Simulation summary

With r2SCAN, we obtain for Mg$_2$IrSb (No. 194) a mean Bader basin volume (Mg) of 6.4 Å³, a mean Bader basin volume (Ir) of 35.9 Å³ and a mean Bader basin volume (Sb) of 27.4 Å³.
Calculations on YbYV$_2$O$_8$ (No. 119) with r2SCAN yield a mean Bader basin volume (Yb) of 11.9 Å³, a mean Bader basin volume (Y) of 11.9 Å³, a mean Bader basin volume (V) of 7.4 Å³ and a mean Bader basin volume (O) of 14.8 Å³.
With r2SCAN, we obtain for Ni$_5$Ir$_2$GaSi$_2$ (No. 127) a mean Bader basin volume (Ni) of 10.7 Å³, a mean Bader basin volume (Ir) of 18.6 Å³, a mean Bader basin volume (Ga) of 11.5 Å³ and a mean Bader basin volume (Si) of 8.2 Å³.
With r²SCAN+rVV10, we obtain for Rb$_3$CuTe$_2$ (No. 167) a mean Bader basin volume (Rb) of 33.3 Å³, a mean Bader basin volume (Cu) of 31.2 Å³ and a mean Bader basin volume (Te) of 61.8 Å³.
Calculations on La$_3$Au$_5$ (No. 43) with r2SCAN yield a mean Bader basin volume (La) of 22.4 Å³ and a mean Bader basin volume (Au) of 27.1 Å³.
With r2SCAN, we obtain for Ru$_2$RhGa$_3$ (No. 123) a mean Bader basin volume (Ru) of 16.1 Å³, a mean Bader basin volume (Rh) of 16.4 Å³ and a mean Bader basin volume (Ga) of 10.8 Å³.
Calculations on Co$_4$Ga (No. 2) with r2SCAN yield a mean Bader basin volume (Co) of 11.3 Å³ and a mean Bader basin volume (Ga) of 11.8 Å³.
With r²SCAN+U+rVV10, we obtain for TlMnPdCl$_6$ (No. 1) a mean Bader basin volume (Tl) of 32.2 Å³, a mean Bader basin volume (Mn) of 11.1 Å³, a mean Bader basin volume (Pd) of 19.9 Å³ and a mean Bader basin volume (Cl) of 29.2 Å³.
Calculations on Sc$_6$InGa$_5$ (No. 71) with r2SCAN yield a mean Bader basin volume (Sc) of 12.5 Å³, a mean Bader basin volume (In) of 27.9 Å³ and a mean Bader basin volume (Ga) of 25.7 Å³.
With r2SCAN, we obtain for Sc3Co5B2 (P4/mbm) a mean Bader basin volume (Sc) of 9.9 Å³, a mean Bader basin volume (Co) of 14.3 Å³ and a mean Bader basin volume (B) of 8.6 Å³.
Calculations on Cs6Br5 (C2/m) with r²SCAN+rVV10 yield a mean Bader basin volume (Cs) of 46.0 Å³ and a mean Bader basin volume (Br) of 49.6 Å³.
With r2SCAN, we obtain for VCr$_3$Pt$_{12}$ (No. 123) a mean Bader basin volume (V) of 9.0 Å³, a mean Bader basin volume (Cr) of 9.5 Å³ and a mean Bader basin volume (Pt) of 16.6 Å³.
Calculations on BaPb$_4$Zr$_2$Ti$_3$O$_{15}$ (No. 6) with r2SCAN yield a mean Bader basin volume (Ba) of 21.5 Å³, a mean Bader basin volume (Pb) of 20.4 Å³, a mean Bader basin volume (Zr) of 10.0 Å³, a mean Bader basin volume (Ti) of 7.3 Å³ and a mean Bader basin volume (O) of 13.2 Å³.
Calculations on La$_2$FeO$_5$ (No. 62) with r²SCAN+U yield a mean Bader basin volume (La) of 18.7 Å³, a mean Bader basin volume (Fe) of 8.4 Å³ and a mean Bader basin volume (O) of 14.9 Å³.
With r2SCAN, we obtain for Ba$_3$Rh$_4$Zn$_2$ (No. 12) a mean Bader basin volume (Ba) of 27.4 Å³, a mean Bader basin volume (Rh) of 24.1 Å³ and a mean Bader basin volume (Zn) of 18.3 Å³.
Calculations on C$_6$H$_7$Cl$_2$N (No. 2) with r²SCAN+rVV10 yield a mean Bader basin volume (C) of 9.8 Å³, a mean Bader basin volume (H) of 4.9 Å³, a mean Bader basin volume (N) of 12.8 Å³ and a mean Bader basin volume (Cl) of 30.6 Å³.
With r2SCAN, we obtain for Mg4NiGa (C2/c) a mean Bader basin volume (Mg) of 8.2 Å³, a mean Bader basin volume (Ni) of 34.2 Å³ and a mean Bader basin volume (Ga) of 46.1 Å³.
Calculations on Au2Zn3 (Fdd2) with r2SCAN yield a mean Bader basin volume (Au) of 20.1 Å³ and a mean Bader basin volume (Zn) of 12.2 Å³.
Calculations on ZrNi$_2$Si$_2$ (No. 139) with r2SCAN yield a mean Bader basin volume (Zr) of 13.7 Å³, a mean Bader basin volume (Ni) of 12.9 Å³ and a mean Bader basin volume (Si) of 14.2 Å³.
Calculations on W$_2$O$_2$(PO$_4$)(P$_2$O$_7$) (No. 2) with r²SCAN+U yield a mean Bader basin volume (W) of 9.6 Å³, a mean Bader basin volume (P) of 2.8 Å³ and a mean Bader basin volume (O) of 16.1 Å³.
Calculations on La$_2$RhIrIn$_4$ (No. 38) with r2SCAN yield a mean Bader basin volume (La) of 22.9 Å³, a mean Bader basin volume (Rh) of 23.0 Å³, a mean Bader basin volume (Ir) of 25.9 Å³ and a mean Bader basin volume (In) of 22.9 Å³.
Calculations on Bi2Si3O9 (P63/m) with r2SCAN yield a mean Bader basin volume (Bi) of 19.1 Å³, a mean Bader basin volume (Si) of 2.8 Å³ and a mean Bader basin volume (O) of 16.0 Å³.
Calculations on Tl$_3$Er$_2$YSe$_6$ (No. 12) with r²SCAN+rVV10 yield a mean Bader basin volume (Tl) of 30.2 Å³, a mean Bader basin volume (Er) of 15.7 Å³, a mean Bader basin volume (Y) of 15.2 Å³ and a mean Bader basin volume (Se) of 33.4 Å³.
Calculations on Cr$_3$(PO$_4$)$_2$ (No. 2) with r²SCAN+U yield a mean Bader basin volume (Cr) of 12.1 Å³, a mean Bader basin volume (P) of 2.7 Å³ and a mean Bader basin volume (O) of 14.1 Å³.